CuAu-ordered GaAlAs2 [P-4m2], Sr on Al's site, an ordered alloy / HSE06 (remark: not checked against measurements) / zero-phonon line for electron capture in charge state 0 1.25 eV / Franck–Condon shift for electron capture at charge 0 0.26 eV / mean energy of the phonons coupled to electron capture by a center of charge 0 20 meV / classical electron capture barrier ΔE_b (initial charge 0) 0.91 eV / PL peak position for radiative electron capture by the 0 charge state 0.98 eV / FWHM at 300 K of the luminescence from electron capture by a centre of charge 0 0.28 eV